| Formula | Symmetry | System | Theory | Result |
|---|---|---|---|---|
| Mo$_2$Nb$_2$O$_{11}$ | R$\bar{3}$m | - | SevenNet-l3i5+D3(BJ) (machine-learned potential) | VRH shear modulus G 23.02 GPa; Young's modulus E in the Hill approximation 58.61 GPa; elastic constant C$_{11}$ 128.6 GPa; elastic constant C$_{12}$ 61.83 GPa; elastic constant C$_{13}$ 24.76 GPa; elastic constant C$_{33}$ 29.85 GPa |
| PtZrSe$_4$ | P$\bar{3}$m1 | - | PBE+D3(BJ) | formation enthalpy -0.85 eV atom⁻¹ |
| Cd$_2$PbSSe$_2$ | P$\bar{3}$m1 | under biaxial strain of +3.6% in the (0001) plane | PBE0@PBE | calculated lowest direct bandgap 1.772 eV |
| Rb2NiTe2 | Immm | - | HSEsol | calculated lowest direct bandgap 2.132 eV |